r²SCAN+rVV10 predicts that As-site Bi in TaAs in I4₁md (1 in 18) has a substitution energy of 3.10 eV.
hybrid DFT (HSE06) predicts that Ga substituting for Sn in Sr2Ni4SnAs3 in P-4m2 (1 in 4) has a substitution energy of -0.40 eV.